Simulation summary

Crystal & Symmetry & System & Functional & ΔE vs. the undeformed cell [meV per atom] & Average of the two in-plane principal stresses (tension taken as positive) [GPa] \\
\hline
trigonal PtCu$_{5}$Al$_{4}$ & P3m1 & biaxial ε$_{∥}$ = -3.6%, (0001) plane & HSE06 & 30.49 & -10.56 \\